DFT results

SrLaAuSe3 in Cmcm; r2SCAN+rVV10; electron density-of-states effective mass 0.24 m0; N_c at room temperature 2.9e+18 per cm³; E_CB2 − E_CB1 0.33 eV; m_h* 0.94 m0; hole density-of-states effective mass 1.1 m0; N_v at room temperature 3e+19 per cm³
Br4Cs2NpO2 in C2/m; r2SCAN+U; number of electrons in occupied 5p states per Cs atom 6.0; normalized first moment of the occupied Cs 5p projected density of states about the VBM -6.59 eV; number of electrons in occupied 6d states per Np atom 1.8; normalized first moment of the occupied Np 6d projected density of states about the VBM -2.98 eV; number of electrons in occupied 5f states per Np atom 3.8; normalized first moment of the occupied Np 5f projected density of states about the VBM -1.71 eV
O3PdRa2 in Immm; r2SCAN; distance between the nearest palladium and oxygen atoms 2.06 Å; distance between the nearest radium and oxygen atoms 2.78 Å
Ti3V2Zn in P4/mmm; r2SCAN; Ti 3d PDOS at E_F (states/eV/Ti atom) 0.46; V 3d PDOS at E_F (states/eV/V atom) 0.24; Zn 3d PDOS at E_F (states/eV/Zn atom) 0.006
HfP2Zr in P63mc; r2SCAN; CIELAB lightness 77; CIELAB a* (+ red, − green) -2; yellowness (b*) 11; C* (CIELAB color) 11
GeSe3TeZr in Cmc21; r2SCAN with spin–orbit coupling; valence-band spin-splitting energy 20 meV; α (VB spin splitting) 0.23 eV Å; energy separation of the spin-split conduction bands 0.00 meV
CaCuRh in Imma; r2SCAN; number of electrons in occupied 4d states per Rh atom 8.8; centre of gravity of the occupied Rh 4d states with respect to the Fermi energy -2.12 eV; number of electrons in occupied 3d states per Cu atom 9.8; centre of gravity of the occupied Cu 3d states with respect to the Fermi energy -3.04 eV
LaPd9Y2 in P4/mmm; r2SCAN; intensity reflection coefficient at 450 nm 56 %; intensity reflection coefficient at 550 nm 49 %; intensity reflection coefficient at 633 nm 44 %; intensity reflection coefficient at 650 nm 43 %